{"compound": "InNbS2 (indium niobium sulfide)", "space_group": "No. 187", "method": "r2SCAN+rVV10", "calculated electronic band gap [eV]": 0.00}
{"compound": "Cd3Te2Se", "space_group": "Cc", "method": "DFT-HSE06", "calculated electronic band gap [eV]": 1.46}
{"compound": "La2TiO5 (lanthanum titanium oxide)", "space_group": "No. 63", "method": "DFT-HSE06", "calculated electronic band gap [eV]": 4.78}
{"compound": "AgZnCl3 (silver zinc chloride)", "space_group": "No. 15", "method": "r2SCAN+rVV10", "calculated electronic band gap [eV]": 2.68}
{"compound": "NiVO4 (nickel vanadium oxide)", "space_group": "No. 15", "method": "DFT-HSE06", "calculated electronic band gap [eV]": 2.04}
{"compound": "Ba2MnTiO5 (barium manganese titanium oxide)", "space_group": "No. 46", "method": "r2SCANh", "calculated electronic band gap [eV]": 2.27}
{"compound": "CaGa2Te4", "space_group": "Cccm", "method": "DFT-r2SCAN", "calculated electronic band gap [eV]": 0.63}
{"compound": "Y5TeS5", "space_group": "No. 12", "method": "DFT-r2SCAN", "calculated electronic band gap [eV]": 0.00}